Simulation summary

Within r2SCAN + harmonic transition-state theory, an unbroken C-O bond near the SiO₂-on-4H-SiC(1-100) interface (0.4 Å into the amorphous SiO2 from interface 1, total charge 0, reaction: C-O + H2O → C-OH + H-O) (remark: one path at one site in one model; may include a change elsewhere in the stack; the products have a lower arrangement; only H's modes are counted, with one too many at the saddle; no tunnelling; not checked against measurements) is found to have a H/D KIE for the reverse step at 125 °C of 1.2 and a H/D KIE for the reverse step at 400 °C of 1.1.

a regular O atom near the interface of Al2O3 on cation-terminated In0.5Ga0.5As(001) (1.5 Å into the amorphous Al2O3 from interface 2, the lower cation-terminated (001) face of In0.5Ga0.5As against Al2O3, total charge +1, reaction: H in a bond of the channel → H on the interface's O) was studied in r2SCAN + harmonic transition-state theory (remark: one path at one site in one model; the bonds that change differ from those named; the products have a lower arrangement; only H's modes are counted; no tunnelling; not checked against measurements), where its H/D KIE for the reverse step at 125 °C equals 5.7 and its H/D KIE for the reverse step at 400 °C equals 2.9.